Calculated properties

Q: What does HSE06 give for a tellurium dopant on a sulfur site in trigonal Zr2S (space group P-3m1, No. 164) (1/9 substitution)?
A: The DOS near EF (about ±0.4 eV) is 0.331 states/eV per atom.